Simulation summary

gaseous In(OH2), name: aquaindium; ωB97M-V//ωB97X-D3(BJ); In 5p AO contribution to the ionized MO (vertical ionization): 93 %; proportion of the orbital losing an electron on vertical ionization that is not described by the free atoms' occupied shells: 7 %; r_rms (ionized orbital, vertical ionization): 2.2 Å
P at the Mo(110)/TiN(001) coincidence interface, A = 0.84 nm² per solute, coincidence lattice of 12:10 surface meshes, azimuthal rotation 26.2°, TiN strained by -1.9% and -4.1%; DFT (r2SCAN) (remark: not checked against measurements; an idealized interface, with no sites tried inside the TiN; the fracture surfaces are metastable); solute segregation energy to the free Mo fracture surface relative to a substitutional site in bulk Mo (negative if bound): -3.77 eV
gaseous SiMe3(NEtMe), name: (ethylmethylamino)trimethylsilane; ωB97M-V without VV10//ωB97X-D3(BJ); μ: 0.35 D
Sr–Zr pair (neutral atoms, isolated), lowest-lying state found, unrestricted orbitals; scalar-relativistic r²SCAN; expectation value of the total spin-squared operator S² at r = 0.3 Å: 0.00; expectation value of the total spin-squared operator S² at r = 0.35 Å: 0.00; expectation value of the total spin-squared operator S² at r = 0.4 Å: 0.00; expectation value of the total spin-squared operator S² at r = 0.45 Å: 0.00; expectation value of the total spin-squared operator S² at r = 0.5 Å: 2.01; expectation value of the total spin-squared operator S² at r = 0.6 Å: 2.00
amorphous phase of In-Ga-Zn-O with 2:1:2 cation stoichiometry, In atom (bonded to 5 O; to 6 O without the defect; 2.47 Å from the defect) at an O vacancy holding one H (charge -1; as H on metal; the missing O was bonded to 3 In and 1 Ga; nearest metals Ga at 1.6 Å, In at 2.2 Å, In at 2.4 Å, In at 2.5 Å and Ga at 3.4 Å); DFT (r2SCAN) (remark: such values missed their lab check, which had only other elements; a learned potential made the glass; it may ionize in a larger cell; metals trap two of the electrons, and in HSE06 such forms are almost never as stable as charge +1; includes a lasting rearrangement of the glass; the sign means little, as η is near 1); ¹¹⁵In C_Q: 169 MHz; EFG asymmetry parameter η: 0.96
H/Si(111) (1 ML, one H on each top Si), Cl atom (in ClF, which has no bond to the surface; bonded to F) of reacted ClF3 (split into ClF (with no bond to the surface) and 2 × F (on Si)), adsorbate coverage of 0.87 per nm²; r²SCAN on r²SCAN+rVV10 geometries (remark: other products may be lower; less sure, as electrons probably drifted into a level that the hole pulls down; a charge-transfer final state, so the main line may lie higher); Q_Bader of Cl (final state, incl. core-hole charge): 0.52 e; screening electrons gained by the adsorbate with the core hole (Bader count, which overstates charge transfer): 0.76
Ru_3 cluster adsorbed on Cu(100), unreacted with the surface; RPBE (remark: the same calculation in r2SCAN+rVV10 missed its lab check; the heaped form may be barely stable, or a saddle); energy of the heaped or upright form less the flat-lying form: 1.00 eV
wurtzite GaN doped with 25% Sc on the cation sites, (0001)-oriented film at +2% epitaxial strain, biaxial, one Ga36Sc12N48 special quasirandom structure, uniform switching through the hexagonal layered (h-BN-type) phase; DFT (r2SCAN); spontaneous polarization Ps (half the switched charge along c): 111.8 μC/cm²